Computed values

| Compound | System | Theory | Remark | Result |
|---|---|---|---|---|
| gas-phase reaction Al(EtCp) → Al(CH3) + cyclo[C(CH2)CHCHCHCH] | - | rev-vdW-DF2//PBE0-D3(BJ) | the same calculation in ωB97M-V missed its lab check on main-group barriers; the saddle lies below the separated products | single-step activation enthalpy at 298 K 224.0 kJ mol⁻¹ |
| gas-phase reaction TiEt4 + H2O → TiEt3(OH) + C2H6 | - | ωB97M(2)//PBE0-D3(BJ) | not checked against measurements; the barrier from the reactants' complex may be much higher | Δ‡H (one step, 298 K, from separated reactants) 4.7 kJ mol⁻¹ |
| gas-phase reaction Al(NEt2)3 + H2O → Al(NEt2)2(OH) + HNEt2 | - | ωB97M(2)//PBE0-D3(BJ) | not checked against measurements; the saddle lies below the separated products; the reactants first form a complex; the barrier from the reactants' complex may be much higher | Δ‡H (one step, 298 K, from separated reactants) -54.8 kJ mol⁻¹ |
| gas-phase reaction Hf(NEtMe)4 + H2S → Hf(NEtMe)3(SH) + HNEtMe | - | PBE0-D3(BJ) | not checked against measurements; the barrier from the reactants' complex may be much higher | Δ‡H (one step, 298 K, from separated reactants) -8.8 kJ mol⁻¹; ΔS‡ (298 K, 1 bar), one step, relative to separated reactants -162 J/(mol K) |
| gas-phase reaction Mg(NHMe)2 → MgH(NHMe) + HN=CH2 | - | PBE0-D3(BJ) | not checked against measurements; the saddle lies below the separated products | single-step enthalpy barrier at 298 K 129.3 kJ mol⁻¹; single-step entropy of the transition state relative to the reactants at 298 K and 1 bar -10 J/(mol K) |
| gas-phase reaction Hf(N(CH3)2)4 + Si(NH2)4 → Hf(NHSi(NH2)3)(N(CH3)2)3 + HN(CH3)2 | second reactant: a molecular model of an amino group; surface modeled: silicon nitride | PW6B95-D3(BJ)//ωB97X-D3(BJ) | not checked against measurements; another of the model's groups binds in the highest saddle, which may lie too low | enthalpy of the singlet transition state relative to the separated reactants at 298 K -31.6 kJ mol⁻¹ |
| insertion SiH$_{4}$(g) + GeH$_{2}$(g) → GeH$_{3}$SiH$_{3}$(g) | - | PBE0-D3(BJ)//ωB97X-D3(BJ) | the same calculation in ωB97M-V missed its lab check on activation energies | enthalpy of the singlet transition state relative to the separated reactants at 298 K -37.9 kJ mol⁻¹ |
| gas-phase reaction Al(C2H5)2Cl → AlH(C2H5)Cl + C2H4 | - | CCSD(T)//PBE0-D3(BJ) | the same calculation in ωB97M-V missed its lab check on main-group barriers | single-step activation enthalpy at 298 K 141.8 kJ mol⁻¹ |
| the gas-phase reaction B(iBu)Cl2 → BHCl2 + Me2C=CH2 | - | CCSD(T)//PBE0-D3(BJ) | the same calculation in ωB97M-V missed its lab check | single-step enthalpy barrier at 298 K 143.7 kJ mol⁻¹ |
| vapor-phase abstraction reaction of SiCl$_{4}$ with hydrogen atoms producing SiCl$_{3}$ and HCl | - | PBE0-D3(BJ)//ωB97X-D3(BJ) | the same calculation in ωB97M-V missed its lab check on activation energies | enthalpy barrier at 298 K with respect to the free reactants on the doublet potential energy surface 61.0 kJ mol⁻¹ |
| reaction of SiH$_{3}$CH$_{3}$ with HCl to form SiH$_{3}$Cl and CH$_{4}$ in the gas phase | - | ωB97M-V//ωB97X-D3(BJ) | this method missed its lab check on activation energies | enthalpy of the singlet transition state relative to the separated reactants at 298 K 166.2 kJ mol⁻¹ |
| gas-phase reaction BCl2(NMe2) → BHCl2 + MeN=CH2 | - | ωB97M(2)//PBE0-D3(BJ) | not checked against measurements | single-step enthalpy barrier at 298 K 275.0 kJ mol⁻¹ |